First-principles data

| Formula | Symmetry | Case | Functional | Remark | Surface energy γ [J m-2] |
|---|---|---|---|---|---|
| PtSeTe | P21/m | (010) surface, 9.8 Å film | AM05 | doubtful: it includes the strain energy of another functional's geometry | 0.93 |